Computed values

Ag_i in GaAl7N8 in Cm (alloy with an ordered atomic arrangement) was studied in HSE06 hybrid DFT, where its d_min(Ag–N), q = +2 equals 2.04 Å, its d_min(Ag–N), q = +1 equals 2.03 Å and its d_min(Ag–N), q = -1 equals 2.00 Å.